Relaxed structures from a DFT study of Hf on Mo's site near the interface of amorphous HfO2 on monolayer MoS2

They can include metastable forms and reference structures, such as a clean host or a free molecule. Learned potentials proposed many of the starting structures, and made any amorphous part.

A periodic cell (H8Hf47Mo15O96S32), relaxed in HSE06+D3(BJ):
198
Lattice="12.6898 0 0 0 10.9897 0 0 0 19.6023" pbc="T T T"
S 4.436 1.441 1.545
S 7.566 1.442 1.532
S 5.989 4.169 1.538
S 1.232 6.756 1.517
S 7.566 6.914 1.524
S 10.756 6.891 1.527
S 2.934 9.728 1.519
S 9.114 9.703 1.54
S 12.228 9.73 1.493
S 1.231 1.376 1.561
S 10.705 1.451 1.567
S 2.82 4.091 1.567
S 12.322 4.089 1.554
S 9.161 4.165 1.551
S 4.377 6.918 1.565
S 6.012 9.685 1.552
Mo 10.698 8.757 3.035
Mo 2.871 0.534 3.092
Mo 6.006 0.519 3.087
Mo 9.124 0.525 3.085
Mo 12.274 0.519 3.082
Mo 1.226 3.189 3.104
Mo 4.429 3.24 3.091
Mo 7.569 3.265 3.077
Mo 10.724 3.251 3.108
Mo 2.829 5.911 3.085
Mo 12.321 5.914 3.07
Mo 5.984 6.003 3.069
Mo 9.155 6.005 3.062
Hf 1.24 8.719 3.05
Mo 7.561 8.743 3.063
Mo 4.459 8.765 3.085
S 1.217 1.358 4.617
S 4.442 1.437 4.634
S 7.561 1.447 4.632
S 10.691 1.426 4.636
S 2.836 4.105 4.632
S 12.324 4.125 4.628
S 6 4.188 4.616
S 9.138 4.196 4.625
S 1.233 6.775 4.616
S 4.402 6.908 4.604
S 7.57 6.919 4.6
S 10.744 6.913 4.573
S 9.127 9.643 4.567
S 2.914 9.704 4.622
S 6.026 9.67 4.627
S 12.229 9.682 4.569
H 9.033 10.121 6.676
H 11.292 7.435 6.931
H 9.034 3.402 7.138
O 2.49 2.021 7.208
O 12.072 2.571 7.328
O 12.155 7.519 7.345
O 11.909 10.668 7.258
O 9.168 10.786 7.355
Hf 10.735 1.197 7.549
H 6.312 5.428 7.45
O 1.609 4.763 7.611
O 6.74 6.291 7.559
O 3.645 6.62 7.647
O 5.337 3.882 7.801
O 4.313 9.8 7.821
O 8.97 2.811 7.901
O 1.911 9.781 7.952
Hf 3.099 0.515 8.31
O 5.178 1.09 8.252
Hf 1.053 2.856 8.325
Hf 3.607 4.732 8.289
O 11.017 5.011 8.329
Hf 12.664 9.29 8.393
O 7.572 8.987 8.482
Hf 0.108 5.824 8.556
Hf 3.254 8.231 8.625
Hf 6.597 2.59 8.661
Hf 5.984 10.221 8.843
O 1.293 7.524 9.05
O 7.507 0.672 9.249
O 1.066 1.119 9.294
Hf 7.216 7.057 9.259
O 10.478 0.71 9.442
O 9.113 6.425 9.435
O 10.718 8.839 9.4
Hf 9.116 10.056 9.405
O 2.97 3.207 9.58
O 7.505 4.367 9.564
Hf 9.63 4.403 9.601
O 5.308 8.086 9.567
O 0.559 4.254 9.869
O 3.732 5.528 10.177
O 3.179 0.168 10.315
O 0.45 9.712 10.345
O 12.221 6.544 10.444
O 5.967 2.532 10.527
O 11.119 3.187 10.582
O 3.068 8.281 10.742
O 5.803 10.566 10.776
Hf 10.237 7.345 10.932
O 8.469 8.535 10.85
O 8.568 2.631 11.034
O 6.504 6.21 11.072
Hf 1.187 0.518 11.183
Hf 0.89 7.95 11.167
Hf 10.323 1.561 11.324
Hf 4.632 6.977 11.285
O 8.893 10.923 11.312
Hf 7.12 1.056 11.428
O 10.285 5.339 11.368
Hf 2.988 3.974 11.461
Hf 6.874 4.149 11.56
Hf 12.225 4.665 11.624
Hf 4.057 10.195 11.857
O 1.539 5.383 11.962
O 1.825 2.287 12.094
O 11.663 8.257 12.118
O 12.069 0.761 12.193
O 4.923 4.223 12.298
O 5.233 8.595 12.485
O 2.09 10.23 12.476
Hf 8.299 9.296 12.762
O 4.576 0.627 13.042
O 6.893 2.421 13.048
O 8.222 4.676 13.04
O 9.311 7.395 12.989
O 1.547 7.868 13.016
O 3.795 6.527 13.129
O 7.16 10.867 13.175
O 9.843 1.689 13.304
O 12.346 3.577 13.359
O 9.99 9.828 13.522
O 12.232 6.149 13.649
O 2.824 4.012 13.683
Hf 1.821 6.061 13.975
Hf 11.094 7.942 14.049
Hf 11.221 0.353 14.132
Hf 1.357 2.59 14.134
O 6.063 5.955 14.195
Hf 8.578 3.019 14.285
Hf 5.054 7.736 14.326
Hf 5.938 0.894 14.44
Hf 4.68 4.469 14.444
Hf 8.097 6.289 14.402
O 7.219 8.314 14.386
Hf 1.639 9.44 14.372
O 12.295 9.586 14.524
O 1.737 0.527 14.659
O 3.594 9.094 14.828
O 4.833 2.503 15.14
O 10.046 6.183 15.133
Hf 11.613 4.781 15.167
O 12.485 1.753 15.338
O 0.979 4.549 15.311
O 1.389 7.527 15.36
O 7.568 1.788 15.537
O 10.231 3.275 15.451
O 7.862 4.539 15.516
O 3.478 5.832 15.464
O 5.746 10.306 15.658
O 10.232 0.531 15.808
O 10.008 8.707 15.878
O 2.303 2.58 16.098
O 12.039 6.515 16.432
O 5.276 7.808 16.355
O 7.889 6.951 16.483
O 5.328 4.515 16.595
Hf 7.096 8.908 16.573
O 1.687 9.666 16.629
Hf 1.323 0.71 16.704
Hf 3.926 9.501 16.838
Hf 11.272 2.078 17.026
Hf 4.273 2.443 17.096
O 11.882 4.065 17.148
Hf 10.235 7.114 17.112
Hf 0.877 7.713 17.236
O 8.123 10.512 17.167
O 3.378 0.522 17.291
Hf 1.268 3.97 17.28
Hf 7.243 5.075 17.33
Hf 10.315 10.179 17.348
O 12.119 0.122 17.403
Hf 3.842 5.976 17.44
Hf 7.79 1.546 17.503
O 1.683 5.906 17.836
O 3.098 7.905 17.791
O 5.843 1.558 17.916
O 11.688 8.453 17.922
O 0.594 2.202 18
O 3.292 3.982 18.038
O 7.855 3.432 18.132
O 5.681 9.456 18.131
O 9.788 1.271 18.182
O 9.214 5.655 18.217
O 9.073 8.518 18.279
O 5.7 6.081 18.52
H 5.861 10.336 18.484
H 9.585 4.867 18.619
H 5.863 6.849 19.072
H 8.983 8.375 19.221

A periodic cell (H8Hf47Mo15O96S32, net moment 2 μB), relaxed in HSE06+D3(BJ):
198
Lattice="12.6898 0 0 0 10.9897 0 0 0 19.6023" pbc="T T T"
S 7.58 1.446 1.534
S 4.448 1.453 1.535
S 12.332 4.122 1.542
S 6 4.178 1.538
S 1.251 6.777 1.491
S 7.572 6.924 1.523
S 10.753 6.894 1.51
S 2.941 9.736 1.503
S 6.033 9.703 1.535
S 9.144 9.703 1.538
S 12.254 9.745 1.462
S 1.239 1.398 1.563
S 10.72 1.462 1.557
S 2.827 4.1 1.555
S 9.173 4.169 1.551
S 4.385 6.934 1.576
Hf 1.231 8.729 3.029
Mo 10.731 8.739 3.027
Mo 6.014 0.525 3.086
Mo 9.146 0.531 3.082
Mo 12.275 0.53 3.076
Mo 2.893 0.564 3.089
Mo 1.231 3.219 3.101
Mo 4.437 3.253 3.091
Mo 7.579 3.271 3.076
Mo 10.746 3.264 3.104
Mo 2.827 5.901 3.082
Mo 5.998 6.009 3.07
Mo 9.159 6.014 3.058
Mo 12.315 5.954 3.061
Mo 4.5 8.799 3.083
Mo 7.574 8.756 3.062
S 1.225 1.378 4.607
S 4.451 1.446 4.643
S 10.707 1.437 4.637
S 7.577 1.45 4.628
S 2.84 4.116 4.641
S 6.011 4.197 4.619
S 9.153 4.202 4.621
S 12.335 4.163 4.63
S 1.251 6.807 4.623
S 4.407 6.927 4.593
S 7.58 6.93 4.6
S 10.745 6.919 4.575
S 9.163 9.642 4.561
S 2.909 9.707 4.623
S 6.046 9.687 4.642
S 12.261 9.692 4.586
H 9.043 10.121 6.672
H 11.288 7.43 6.937
H 9.028 3.401 7.14
O 2.487 2.013 7.206
O 12.071 2.57 7.332
O 12.152 7.514 7.348
O 11.91 10.672 7.277
O 9.167 10.784 7.355
H 6.311 5.424 7.451
Hf 10.733 1.197 7.554
O 1.609 4.757 7.614
O 6.738 6.287 7.558
O 3.647 6.615 7.645
O 5.335 3.877 7.799
O 4.311 9.794 7.824
O 8.964 2.809 7.903
O 1.909 9.774 7.955
Hf 3.096 0.508 8.311
O 5.175 1.085 8.253
Hf 1.052 2.85 8.326
Hf 3.605 4.729 8.291
O 11.014 5.006 8.332
Hf 12.662 9.284 8.397
O 7.568 8.983 8.483
Hf 0.106 5.817 8.557
Hf 3.253 8.224 8.626
Hf 6.593 2.585 8.663
Hf 5.982 10.217 8.846
O 1.293 7.515 9.052
O 7.503 0.669 9.25
O 1.066 1.115 9.296
Hf 7.213 7.053 9.26
O 10.47 0.71 9.446
O 9.11 6.421 9.436
O 10.714 8.836 9.402
Hf 9.112 10.053 9.404
O 2.969 3.202 9.581
O 7.5 4.363 9.566
Hf 9.626 4.4 9.602
O 5.306 8.081 9.569
O 0.557 4.249 9.871
O 3.728 5.525 10.179
O 3.177 0.163 10.317
O 0.449 9.704 10.348
O 12.217 6.539 10.444
O 5.963 2.527 10.528
O 11.114 3.184 10.584
O 3.066 8.277 10.745
O 5.8 10.561 10.778
Hf 10.233 7.342 10.933
O 8.465 8.531 10.851
O 8.563 2.628 11.037
O 6.501 6.206 11.074
Hf 1.183 0.512 11.185
Hf 0.888 7.942 11.168
Hf 10.318 1.558 11.327
Hf 4.63 6.972 11.288
O 8.888 10.919 11.314
Hf 7.116 1.052 11.43
O 10.281 5.336 11.37
Hf 2.983 3.97 11.461
Hf 6.87 4.145 11.561
Hf 12.22 4.661 11.624
Hf 4.053 10.189 11.859
O 1.534 5.382 11.962
O 1.821 2.283 12.095
O 11.66 8.251 12.12
O 12.065 0.757 12.194
O 4.918 4.22 12.299
O 5.23 8.59 12.487
O 2.087 10.226 12.479
Hf 8.294 9.292 12.762
O 4.573 0.623 13.043
O 6.888 2.418 13.049
O 8.217 4.672 13.042
O 9.306 7.391 12.99
O 1.543 7.864 13.018
O 3.79 6.523 13.13
O 7.156 10.864 13.177
O 9.838 1.684 13.307
O 12.341 3.573 13.359
O 9.986 9.823 13.522
O 2.819 4.008 13.684
O 12.228 6.145 13.651
Hf 1.816 6.057 13.976
Hf 11.089 7.938 14.05
Hf 11.216 0.348 14.133
Hf 1.352 2.586 14.134
O 6.059 5.95 14.197
Hf 8.573 3.015 14.286
Hf 5.049 7.732 14.328
Hf 5.934 0.89 14.441
Hf 4.675 4.465 14.444
Hf 8.093 6.285 14.403
O 7.214 8.31 14.387
Hf 1.635 9.436 14.373
O 12.291 9.581 14.526
O 1.732 0.522 14.661
O 3.589 9.089 14.83
O 4.829 2.499 15.141
O 10.041 6.179 15.134
Hf 11.608 4.777 15.168
O 12.481 1.749 15.338
O 0.975 4.544 15.312
O 1.383 7.523 15.362
O 7.563 1.785 15.539
O 10.226 3.271 15.452
O 7.857 4.535 15.518
O 3.474 5.828 15.464
O 5.741 10.302 15.659
O 10.227 0.526 15.809
O 10.002 8.703 15.878
O 2.298 2.575 16.099
O 12.033 6.51 16.436
O 5.272 7.804 16.357
O 7.884 6.947 16.484
O 5.322 4.511 16.597
Hf 7.093 8.905 16.572
O 1.682 9.661 16.631
Hf 1.318 0.705 16.705
Hf 3.921 9.497 16.839
Hf 11.267 2.074 17.026
Hf 4.268 2.438 17.096
O 11.878 4.06 17.148
Hf 10.229 7.11 17.113
Hf 0.872 7.708 17.238
O 8.118 10.51 17.168
O 3.373 0.518 17.292
Hf 1.263 3.965 17.28
Hf 7.237 5.072 17.33
Hf 10.309 10.175 17.348
O 12.113 0.117 17.403
Hf 3.836 5.972 17.439
Hf 7.785 1.544 17.504
O 1.681 5.9 17.832
O 3.095 7.9 17.793
O 5.838 1.551 17.917
O 11.682 8.449 17.922
O 0.589 2.196 18.002
O 3.287 3.977 18.041
O 7.844 3.429 18.137
O 5.677 9.454 18.131
O 9.782 1.27 18.182
O 9.209 5.649 18.215
O 9.065 8.514 18.277
O 5.693 6.081 18.523
H 5.856 10.339 18.474
H 9.58 4.861 18.619
H 5.858 6.863 19.055
H 8.977 8.388 19.222

A periodic cell (H8Hf47Mo15O96S32, charge -1, net moment 1 μB), relaxed in HSE06+D3(BJ):
198
Lattice="12.6898 0 0 0 10.9897 0 0 0 19.6023" pbc="T T T"
S 4.444 1.478 1.534
S 7.583 1.473 1.526
S 12.339 4.138 1.542
S 6.005 4.2 1.535
S 9.182 4.195 1.549
S 1.246 6.809 1.481
S 10.766 6.924 1.512
S 7.583 6.953 1.514
S 6.02 9.726 1.54
S 9.141 9.738 1.524
S 2.939 9.766 1.49
S 12.256 9.768 1.467
S 1.244 1.425 1.556
S 10.73 1.486 1.561
S 2.834 4.143 1.556
S 4.397 6.957 1.552
Hf 1.255 8.75 3.026
Mo 7.577 8.787 3.05
Mo 10.724 8.783 3.018
Mo 2.882 0.573 3.079
Mo 6.017 0.555 3.079
Mo 9.145 0.558 3.077
Mo 12.295 0.556 3.075
Mo 1.242 3.244 3.094
Mo 4.439 3.278 3.083
Mo 7.587 3.297 3.071
Mo 10.747 3.288 3.104
Mo 2.85 5.968 3.07
Mo 6.004 6.039 3.058
Mo 9.167 6.039 3.054
Mo 12.332 5.967 3.055
Mo 4.465 8.798 3.07
S 1.233 1.406 4.602
S 4.449 1.471 4.627
S 7.576 1.477 4.623
S 10.713 1.456 4.635
S 2.851 4.163 4.624
S 6.013 4.224 4.606
S 9.156 4.23 4.619
S 12.345 4.182 4.622
S 1.249 6.835 4.616
S 4.418 6.947 4.59
S 7.585 6.961 4.587
S 10.758 6.952 4.56
S 2.913 9.739 4.619
S 6.032 9.704 4.617
S 9.155 9.673 4.554
S 12.261 9.709 4.57
H 9.02 10.124 6.654
H 11.367 7.432 6.83
H 9.002 3.394 7.13
O 2.494 2.021 7.232
O 11.917 10.676 7.293
O 12.061 2.572 7.36
H 6.307 5.421 7.434
O 12.173 7.511 7.351
O 9.168 10.763 7.357
Hf 10.726 1.192 7.525
O 1.604 4.751 7.628
O 6.734 6.279 7.569
O 3.649 6.603 7.66
O 5.335 3.867 7.809
O 4.31 9.785 7.835
O 8.946 2.812 7.902
O 1.909 9.766 7.969
Hf 3.096 0.501 8.313
O 5.175 1.077 8.261
Hf 1.049 2.844 8.337
Hf 3.601 4.716 8.286
O 11.013 5 8.342
Hf 12.663 9.279 8.396
O 7.567 8.972 8.49
Hf 0.104 5.814 8.556
Hf 3.253 8.215 8.631
Hf 6.596 2.579 8.659
Hf 5.982 10.209 8.845
O 1.296 7.504 9.066
O 7.502 0.659 9.251
O 1.068 1.107 9.306
Hf 7.211 7.044 9.263
O 10.453 0.716 9.431
O 9.109 6.413 9.44
O 10.717 8.832 9.411
Hf 9.114 10.048 9.397
O 2.97 3.199 9.595
O 7.498 4.359 9.573
Hf 9.624 4.391 9.602
O 5.306 8.071 9.575
O 0.558 4.245 9.883
O 3.726 5.52 10.181
O 3.179 0.158 10.322
O 12.213 6.534 10.446
O 0.45 9.696 10.354
O 5.966 2.518 10.529
O 11.113 3.18 10.589
O 3.068 8.273 10.751
O 5.801 10.551 10.78
Hf 10.232 7.336 10.934
O 8.465 8.523 10.855
O 8.563 2.619 11.035
O 6.502 6.198 11.081
Hf 1.186 0.505 11.19
Hf 0.887 7.934 11.173
Hf 10.319 1.548 11.318
Hf 4.63 6.963 11.29
O 8.889 10.91 11.312
Hf 7.118 1.043 11.429
O 10.278 5.33 11.373
Hf 2.979 3.971 11.465
Hf 6.868 4.135 11.562
Hf 12.217 4.658 11.627
Hf 4.054 10.179 11.859
O 1.53 5.384 11.969
O 1.821 2.276 12.101
O 11.66 8.243 12.124
O 12.063 0.749 12.189
O 4.916 4.21 12.299
O 5.232 8.582 12.49
O 2.09 10.219 12.484
Hf 8.292 9.282 12.764
O 4.574 0.608 13.049
O 6.888 2.408 13.05
O 8.219 4.661 13.04
O 9.306 7.383 12.992
O 1.543 7.859 13.024
O 3.788 6.516 13.13
O 7.158 10.856 13.179
O 9.837 1.676 13.301
O 12.341 3.57 13.362
O 9.985 9.816 13.52
O 2.816 4.005 13.688
O 12.227 6.142 13.659
Hf 1.815 6.053 13.983
Hf 11.214 0.342 14.131
Hf 1.349 2.581 14.138
Hf 11.086 7.932 14.055
O 6.058 5.942 14.189
Hf 8.572 3.004 14.287
Hf 5.049 7.723 14.331
Hf 5.935 0.878 14.448
Hf 4.673 4.459 14.447
Hf 8.092 6.275 14.402
O 7.214 8.299 14.388
Hf 1.634 9.429 14.38
O 12.289 9.576 14.523
O 1.73 0.515 14.661
O 3.588 9.079 14.835
O 4.824 2.488 15.135
O 10.041 6.17 15.135
Hf 11.607 4.77 15.174
O 12.476 1.742 15.333
O 0.974 4.54 15.316
O 10.226 3.263 15.448
O 1.373 7.518 15.368
O 7.563 1.774 15.541
O 7.853 4.524 15.512
O 3.476 5.83 15.463
O 5.741 10.289 15.663
O 10.225 0.515 15.804
O 10 8.692 15.875
O 2.292 2.568 16.097
O 12.03 6.499 16.447
O 5.272 7.792 16.355
O 7.885 6.93 16.478
O 5.322 4.504 16.58
Hf 7.095 8.886 16.587
O 1.68 9.655 16.633
Hf 1.316 0.698 16.705
Hf 3.925 9.491 16.845
Hf 11.265 2.064 17.026
Hf 4.265 2.433 17.093
O 11.876 4.05 17.147
Hf 10.226 7.104 17.119
Hf 0.87 7.703 17.248
O 8.116 10.501 17.155
O 3.373 0.511 17.284
Hf 1.261 3.959 17.286
Hf 7.241 5.058 17.332
O 12.112 0.108 17.392
Hf 3.837 5.967 17.444
Hf 10.306 10.169 17.352
Hf 7.78 1.53 17.511
O 1.68 5.894 17.826
O 3.09 7.893 17.784
O 5.834 1.556 17.905
O 11.671 8.449 17.916
O 0.583 2.187 17.994
O 3.285 3.973 18.027
O 7.859 3.415 18.122
O 5.678 9.417 18.132
O 9.782 1.25 18.173
O 9.203 5.642 18.211
O 9.045 8.507 18.266
O 5.696 6.045 18.51
H 5.862 10.257 18.564
H 9.566 4.885 18.676
H 5.844 6.714 19.182
H 8.943 8.39 19.212

A periodic cell (H8Hf47Mo15O96S32, charge -2), relaxed in HSE06+D3(BJ):
198
Lattice="12.6898 0 0 0 10.9897 0 0 0 19.6023" pbc="T T T"
S 12.265 9.809 1.435
S 1.238 1.485 1.544
S 4.427 1.519 1.522
S 7.585 1.516 1.518
S 2.83 4.198 1.542
S 6.004 4.238 1.527
S 9.187 4.234 1.546
S 12.336 4.192 1.531
S 1.24 6.874 1.452
S 4.397 7.004 1.534
S 7.585 6.997 1.501
S 10.761 6.968 1.501
S 2.924 9.807 1.453
S 6.013 9.781 1.529
S 9.15 9.785 1.507
S 10.746 1.525 1.559
Mo 12.333 6.024 3.04
Mo 6.003 6.083 3.043
Mo 9.164 6.081 3.045
Hf 1.25 8.817 3.005
Mo 4.459 8.843 3.05
Mo 7.578 8.836 3.032
Mo 10.727 8.823 3.003
Mo 2.856 0.616 3.062
Mo 6.009 0.604 3.067
Mo 9.15 0.6 3.068
Mo 12.319 0.599 3.071
Mo 1.24 3.305 3.083
Mo 4.432 3.322 3.07
Mo 7.587 3.339 3.064
Mo 10.752 3.33 3.102
Mo 2.845 6.026 3.051
S 10.758 7.002 4.546
S 9.161 9.713 4.538
S 1.236 1.465 4.592
S 4.43 1.508 4.612
S 7.574 1.518 4.613
S 10.726 1.487 4.633
S 2.85 4.224 4.611
S 12.349 4.242 4.615
S 6.008 4.269 4.593
S 9.156 4.271 4.613
S 1.249 6.903 4.605
S 4.415 6.998 4.568
S 7.581 7.01 4.571
S 6.023 9.749 4.6
S 12.276 9.736 4.577
S 2.897 9.774 4.618
H 9.011 10.123 6.633
H 11.437 7.428 6.75
H 8.975 3.384 7.122
O 2.505 2.019 7.255
O 11.932 10.683 7.328
O 12.054 2.571 7.391
H 6.309 5.413 7.415
O 12.184 7.5 7.355
O 9.175 10.736 7.358
Hf 10.722 1.186 7.497
O 1.603 4.737 7.641
O 6.735 6.266 7.577
O 3.657 6.583 7.67
O 5.338 3.85 7.817
O 4.312 9.768 7.847
O 8.927 2.81 7.901
O 1.913 9.748 7.984
Hf 3.099 0.485 8.314
O 5.177 1.062 8.27
Hf 1.05 2.831 8.349
Hf 3.601 4.696 8.282
O 11.012 4.987 8.352
Hf 12.666 9.264 8.398
O 7.567 8.957 8.497
Hf 0.102 5.802 8.552
Hf 3.255 8.197 8.634
Hf 6.6 2.565 8.658
Hf 5.985 10.195 8.848
O 1.302 7.481 9.078
O 7.503 0.644 9.253
O 1.075 1.093 9.316
Hf 7.212 7.029 9.267
O 10.431 0.722 9.417
O 9.11 6.4 9.445
O 10.721 8.825 9.421
Hf 9.117 10.039 9.39
O 2.974 3.189 9.608
O 7.496 4.349 9.582
Hf 9.622 4.378 9.604
O 5.309 8.054 9.582
O 0.562 4.234 9.894
O 3.726 5.509 10.183
O 3.186 0.145 10.327
O 12.209 6.522 10.444
O 0.457 9.678 10.362
O 5.972 2.501 10.532
O 11.112 3.17 10.596
O 3.071 8.261 10.757
O 5.807 10.534 10.785
Hf 10.232 7.326 10.936
O 8.465 8.509 10.859
O 8.564 2.604 11.037
O 6.504 6.184 11.089
Hf 1.192 0.489 11.196
Hf 0.889 7.913 11.177
Hf 10.319 1.532 11.311
Hf 4.633 6.947 11.291
O 8.89 10.895 11.314
Hf 7.12 1.028 11.433
O 10.277 5.32 11.378
Hf 2.974 3.967 11.467
Hf 6.867 4.119 11.566
Hf 12.214 4.649 11.628
Hf 4.057 10.163 11.862
O 1.526 5.385 11.973
O 1.821 2.264 12.107
O 11.662 8.225 12.129
O 12.063 0.735 12.185
O 4.913 4.193 12.3
O 5.233 8.567 12.494
O 2.098 10.209 12.493
Hf 8.291 9.266 12.767
O 8.222 4.643 13.042
O 9.306 7.368 12.996
O 1.546 7.851 13.031
O 4.581 0.586 13.057
O 6.889 2.392 13.054
O 3.785 6.501 13.127
O 7.162 10.843 13.188
O 9.838 1.662 13.298
O 12.343 3.563 13.364
O 9.985 9.8 13.519
O 2.811 3.998 13.691
O 12.228 6.133 13.668
Hf 1.813 6.045 13.99
Hf 11.213 0.33 14.131
Hf 1.347 2.571 14.141
Hf 11.084 7.92 14.061
O 6.059 5.924 14.181
Hf 8.571 2.986 14.292
Hf 5.046 7.704 14.335
Hf 4.672 4.446 14.448
Hf 8.091 6.259 14.404
O 7.213 8.281 14.388
Hf 1.636 9.417 14.389
Hf 5.938 0.86 14.461
O 12.29 9.565 14.522
O 1.728 0.504 14.664
O 3.591 9.068 14.844
O 4.82 2.473 15.13
O 10.042 6.156 15.138
Hf 11.606 4.759 15.18
O 12.472 1.731 15.328
O 0.974 4.531 15.322
O 10.227 3.25 15.446
O 1.368 7.509 15.376
O 7.564 1.757 15.549
O 7.85 4.508 15.511
O 3.48 5.827 15.459
O 5.742 10.277 15.685
O 10.226 0.498 15.801
O 9.995 8.676 15.875
O 2.285 2.558 16.097
O 5.275 7.772 16.347
O 12.03 6.486 16.456
O 7.886 6.907 16.474
O 5.321 4.492 16.569
Hf 7.103 8.861 16.604
O 1.681 9.644 16.637
Hf 1.316 0.686 16.708
Hf 3.936 9.482 16.856
Hf 11.263 2.049 17.028
Hf 4.261 2.425 17.092
O 11.873 4.036 17.146
Hf 10.225 7.091 17.125
O 8.118 10.486 17.148
O 3.374 0.5 17.277
Hf 1.258 3.948 17.293
Hf 7.243 5.039 17.337
Hf 0.87 7.694 17.26
O 12.112 0.094 17.382
Hf 3.838 5.959 17.447
Hf 10.304 10.158 17.36
Hf 7.771 1.507 17.527
O 1.682 5.884 17.817
O 3.089 7.88 17.775
O 5.827 1.568 17.898
O 11.663 8.442 17.91
O 0.577 2.172 17.988
O 3.283 3.967 18.017
O 7.876 3.397 18.109
O 5.689 9.329 18.142
O 9.783 1.226 18.166
O 9.197 5.631 18.209
O 9.027 8.492 18.259
O 5.697 6.02 18.502
H 9.549 4.908 18.733
H 5.878 10.034 18.768
H 5.828 6.628 19.235
H 8.918 8.379 19.206
